compound & case & theory & remark & energy change on splitting the molecule into two hydroxyl groups [eV] \\
\hline
one added water molecule (whole or as two hydroxyls) in amorphous In-Ga oxide (In:Ga = 1:1) & at a site beside a void where it rests at charge 0 as two hydroxyls, with O bonded to Ga at 1.86 Å, In at 2.05 Å, and O bonded to In at 2.12 Å, In at 2.17 Å & r²SCAN & a learned potential made the glass; not checked against measurements, and a related check on crystals missed; one site in one model; includes a lasting rearrangement of the glass & -0.55 \\
one added water molecule (whole or as two hydroxyls) in amorphous In-Zn oxide (In:Zn = 1:1) & at a site beside a void where it rests at charge 0 as two hydroxyls, with O bonded to In at 2.12 Å, Zn at 2.16 Å, Zn at 2.29 Å, and O bonded to Zn at 2.04 Å, In at 2.29 Å, In at 2.33 Å & HISS & a learned potential made the glass; not checked against measurements, and a related check on crystals missed; one site in one model; includes a lasting rearrangement of the glass & -0.56 \\
one added water molecule (whole or as two hydroxyls) in amorphous Ga-Zn oxide (Ga:Zn = 5:1) & at a site beside a void where it rests at charge 0 as two hydroxyls, with O bonded to Ga at 1.97 Å, Ga at 2.08 Å, Ga at 2.11 Å, and O bonded to Ga at 1.86 Å, Ga at 2.15 Å & HISS & a learned potential made the glass; not checked against measurements, and a related check on crystals missed; one site in one model & -0.18 \\
single H2O inserted as an intact molecule or an OH pair into a low-density (5.53 g/cm³) a-InGaZnO4 model & mean over sites beside voids & HSE06 (relaxed in HSE06) & a learned potential made the glass; not checked against measurements, and a related check on crystals missed & -0.36 \\
one added water molecule (whole or as two hydroxyls) in amorphous In-Ga oxide (In:Ga = 2:1) & at a site beside a void where it rests at charge 0 as two hydroxyls, with O bonded to Ga at 1.86 Å, In at 2.16 Å, and O bonded to Ga at 1.87 Å, In at 2.17 Å & HSE06 (relaxed in HSE06) & a learned potential made the glass; not checked against measurements, and a related check on crystals missed; one site in one model & -0.73 \\
interstitial H2O (molecular or as 2 OH) in a-In-Ga-Zn-O with In:Ga:Zn = 2:3:1 & at a site beside a void where it rests at charge 0 as two hydroxyls, with O bonded to Zn at 2.03 Å, In at 2.17 Å, In at 2.49 Å, and O bonded to Zn at 2.00 Å, In at 2.18 Å, In at 2.29 Å & r²SCAN & a learned potential made the glass; not checked against measurements, and a related check on crystals missed; one site in one model & -0.61 \\
interstitial H2O (molecular or as 2 OH) in a-In-Ga-Zn-O with In:Ga:Zn = 4:1:1 & at a site beside a void where it rests at charge 0 as two hydroxyls, with O bonded to In at 2.25 Å, In at 2.28 Å, In at 2.46 Å, and O bonded to In at 2.30 Å, In at 2.36 Å, In at 2.43 Å, In at 2.55 Å & HISS & a learned potential made the glass; not checked against measurements, and a related check on crystals missed; one site in one model & -1.45 \\
one added water molecule (whole or as two hydroxyls) in amorphous In-Ga oxide (In:Ga = 3:1) & at a site beside a void where it rests at charge 0 as two hydroxyls, with O bonded to In at 2.08 Å, In at 2.18 Å, and O bonded to Ga at 2.02 Å, In at 2.11 Å & r²SCAN & a learned potential made the glass; not checked against measurements, and a related check on crystals missed; one site in one model & -0.38 \\
interstitial H2O (molecular or as 2 OH) in a-In-Ga-Zn-O with In:Ga:Zn = 1:3:6 & at a site beside a void where it rests at charge 0 as two hydroxyls, with O bonded to Zn at 1.95 Å, Zn at 1.99 Å, Ga at 2.29 Å, and O bonded to Zn at 1.95 Å, Zn at 2.02 Å & HISS & a learned potential made the glass; not checked against measurements, and a related check on crystals missed; one site in one model & -0.03 \\
one added water molecule (whole or as two hydroxyls) in amorphous In-Ga-Zn oxide (In:Ga:Zn = 1:1:2) & at a site beside a void where it rests at charge 0 as two hydroxyls, with O bonded to Zn at 1.92 Å, Zn at 2.08 Å, In at 2.35 Å, and O bonded to Ga at 1.83 Å, Zn at 1.97 Å & HSE & a learned potential made the glass; not checked against measurements, and a related check on crystals missed; one site in one model & -0.94 \\
extra H2O (molecular or dissociated to form two hydroxyls) in amorphous Ga2O3 & at a site beside a void where it rests at charge 0 as two hydroxyls, with O bonded to Ga at 1.89 Å, Ga at 1.92 Å, and O bonded to Ga at 1.93 Å, Ga at 2.14 Å & HSE & a learned potential made the glass; not checked against measurements, and a related check on crystals missed; one site in one model & -0.94 \\
one added water molecule (whole or as two hydroxyls) in amorphous In-Ga-Zn oxide (In:Ga:Zn = 3:1:2) & mean over sites beside voids & DD-PBE0 & a learned potential made the glass; not checked against measurements, and a related check on crystals missed & -0.68 \\
one added water molecule (whole or as two hydroxyls) in amorphous In-Zn oxide (In:Zn = 1:2) & at a site beside a void where it rests at charge 0 as two hydroxyls, with O bonded to Zn at 1.95 Å, In at 2.19 Å, Zn at 2.29 Å, and O bonded to Zn at 1.96 Å, Zn at 1.98 Å, Zn at 2.46 Å & HISS & a learned potential made the glass; not checked against measurements, and a related check on crystals missed; one site in one model & -1.32 \\
one added water molecule (whole or as two hydroxyls) in amorphous In-Zn oxide (In:Zn = 1:3) & at a site beside a void where it rests at charge 0 as two hydroxyls, with O bonded to Zn at 2.05 Å, Zn at 2.10 Å, In at 2.15 Å, and O bonded to Zn at 2.04 Å, Zn at 2.08 Å, Zn at 2.10 Å & HSE & a learned potential made the glass; not checked against measurements, and a related check on crystals missed; one site in one model & -0.46 \\
one added water molecule (whole or as two hydroxyls) in amorphous In-Ga-Zn oxide (In:Ga:Zn = 1:2:1) & at a site beside a void where it rests at charge 0 as two hydroxyls, with O bonded to In at 2.12 Å, In at 2.13 Å, and O bonded to Ga at 1.92 Å, Ga at 1.99 Å & HSE06 (relaxed in HSE06) & a learned potential made the glass; not checked against measurements, and a related check on crystals missed; one site in one model; includes a lasting rearrangement of the glass & -0.57 \\
one added water molecule (whole or as two hydroxyls) in amorphous In-Ga oxide (In:Ga = 1:5) & at a site beside a void where it rests at charge 0 as two hydroxyls, with O bonded to Ga at 1.88 Å, Ga at 1.90 Å, and O bonded to Ga at 1.96 Å, Ga at 2.10 Å & HSE & a learned potential made the glass; not checked against measurements, and a related check on crystals missed; one site in one model & -0.35 \\